Computed values

We ran r²SCAN on Hf2Ra3O7 (space group I4/mmm) and found that its mean Bader charge (Ra) is 1.59 e, its mean Bader charge (Hf) is 2.66 e and its mean Bader charge (O) is -1.44 e.
When LiInP2O7 (lithium indium diphosphate) (space group P21) is calculated with r²SCAN, the elastic constant (C46) is -9.3 GPa.
We ran r²SCAN on Ga7Zn (space group Fm-3m) and found that its volume is 17.4 Å³/atom.
We ran r2SCAN+rVV10 on PdBr3 (space group C2/c) and found that its electron density of states mass is 0.68 m_e, its effective density of conduction states at 300 K is 1.4e+19 per cm³, its distance to the next conduction band is 0.24 eV, its hole mass is 3.5 m_e, its hole density of states mass is 5.9 m_e and its effective density of valence states at 300 K is 3.6e+20 per cm³.